1. Sr2SeBr2 in R-3m, #166, 2D slab, 2 layers: HSE06+D3 calculated E_g 4.46 eV
2. Mg4SnTe5 in Imm2, #44: HSE calculated E_g 1.75 eV
3. NbPd9Ag2 in P4/mmm, #123, Ag-site Li (Li_{Ag}), 1 in 4: r²SCAN+D3(BJ)-ATM N(E) within ~0.4 eV of E_F 0.750 states/eV per atom
4. InAl4BP6 in Cm, #8: HSE Al–neighbour distance averaged over the 4 closest atoms 2.366 Å